DFT results

- orthorhombic NiGe (space group Pnma), (100) surface, 8.1 Å film: MACE-MPA-0 (machine-learned potential) surface energy 1.6 J/m2
- NiAl6 (space group R-3m): MACE-MPA-0 (machine-learned potential) average volume per atom 15 Å³/atom
- cubic MoCoSi (space group F-43m, No. 216), neutral silicon vacancy, vs. pure elements, 24 atoms/cell: DFT (PBE) ΔEf 2.0 eV
- TiSnS4 (space group Imma), (110) surface, 7.6 Å film: HSE06 hybrid DFT computed band gap 1.4 eV
- orthorhombic TiNiSi2 (space group Pmmn, No. 59), (100) slab, 7.7 Å slab: PET-OMat-S (machine-learned potential) surface energy 1.3 J/m2
- SnGe4SeTe4 (space group Cm), neutral Sn-on-Ge antisite (site 1 of 4), 30-atom cell: r²SCAN+rVV10 mean outward relaxation of the nearest neighbours around the defect 0.083 Å, maximum atomic displacement in the host lattice 0.117 Å
- trigonal ordered Cd0.75Zn0.25S (space group P3m1, No. 156), neutral cadmium vacancy (site 3 of 3), biaxially strained by -2.4% in the (0001) plane (ordered-cell indices), supercell of 32 atoms, chemical potentials of the pure elements: RPBE (remark: doubtful: it includes the strain energy of another functional's geometry) ΔEf 2.4 eV
- ScZrCo4 (space group F-43m), Pd substituting for Co, 1 in 16: MACE-MPA-0 (machine-learned potential) substitution energy E_sub -0.3 eV
- KNaTe (space group Pnma): HSE06@PBE computed maximum gap around the Fermi energy 2.698 eV, computed gap between the highest occupied and lowest unoccupied levels 2.698 eV
- orthorhombic Ta2O5 (space group Pmmn, No. 59), nitrogen dopant on an oxygen site (site 3 of 3), 5% N doping: DFT (PBEsol) lattice parameter a 3.839 Å, b lattice parameter 13.09 Å, lattice parameter c 3.872 Å, ⟨dNN⟩ (dopant site, 2-fold coordination) 1.937 Å, ΔV/V (per-atom volumes) 0.544 %
- GaBi (space group P4/nmm), (001) surface, 4.7 Å film: DFT (PBE) (remark: doubtful: it includes the strain energy of another functional's geometry) surface energy 0.2 J/m2
- hexagonal WCu5 (space group P6322, No. 182), (10-10) slab, 11.7 Å slab: r2SCAN meta-GGA work function Φ 4.2 eV
- hexagonal LiCuS (space group P63/mmc, No. 194), (11-20) slab, 9.7 Å slab: r²SCAN+D3(BJ) surface energy 0.9 J/m2
- hexagonal TiNb2MoN4 (space group P-6m2, No. 187): PET-MAD-S 1.6 (machine-learned potential) bulk elastic modulus 263 GPa
- wurtzite Si0.5Ge0.5, (11-20) slab, hydrogen-terminated film, 5.9 Å thick: r2SCAN meta-GGA centre-to-centre vertical distance between the film's highest and lowest atoms other than hydrogen 3.850 Å, smallest separation between two non-hydrogen atoms 2.383 Å
- trigonal In3AlGa2P3As3 (space group P31m, No. 157): r2SCAN meta-GGA bulk elastic modulus 69 GPa
- monoclinic ordered In0.25Ga0.75Se0.5S0.5 (space group Pm, No. 6), 2D sheet, 2-layer: SevenNet-0+D3(BJ) (machine-learned potential) cleavage energy Ecl 0.3 J/m2
- L12 PtAu3, (111) slab, 7.0 Å slab: DFT (PBE) work function Φ 5.4 eV
- wurtzite AlAs (space group P63mc, No. 186): GFN1-xTB (tight binding) highest Γ-point phonon frequency of the simulation cell 343.3 1/cm
- Fe3Sn, (0001) surface slab, ~8 Å thick, outermost Sn replaced by Ga: r2SCAN meta-GGA density of electronic states g(E) within roughly 0.2 eV on either side of the Fermi level 0.773 states/eV per atom, spin polarisation near the Fermi level -52.58 %, highest spin moment of any atom 2.880 μB
- Ga2AlAsSb2 (space group Cm), neutral As-on-Sb antisite (site 1 of 4), 36-atom cell, from the pure elements: DFT (PBE) (remark: doubtful) ΔEf -0.3 eV
- Cd5S3Se2 (space group R3m), (11-20) surface, 4.3 Å film: DFT (PBE) surface energy 0.2 J/m2
- monoclinic SbGaSe2Te (space group C2/m, No. 12), 2D sheet, 2-layer: DFT-LDA conduction band minimum below the vacuum level 4.9 eV
- hexagonal-diamond Ge (space group P63/mmc), neutral Ge vacancy, 48-atom cell, from the pure elements: DFT-LDA (remark: doubtful: it includes the strain energy of another functional's geometry) ΔEf 2.8 eV [experiment: Ge (Fd-3m): vacancy formation energy = 2 eV (quenching)]